Q: What does HSE06 give for a Si vacancy near the interface of SiO2 on the polar faces of 4H-SiC (model 4) (1.3 Å into the 4H-SiC from interface 2, the C face, (000-1), of 4H-SiC against SiO2, at a site bonded to 4 C) (remark: one site in one model; the defect moves or rebonds away from this site; includes a wider rearrangement of the stack; not converged with the cell's size; this method missed its lab check)?
A: The optical transition level for charge +2 → +1 above EV of 4H-SiC is 1.64 eV, the lattice relaxation energy following the vertical +2 → +1 transition is 0.44 eV, the optical transition level for charge +1 → +2 above EV of 4H-SiC is 0.74 eV, the lattice relaxation energy following the vertical +1 → +2 transition is 0.46 eV and the mass-weighted displacement ΔQ between charge states +2 and +1 is 0.9 amu^½ Å.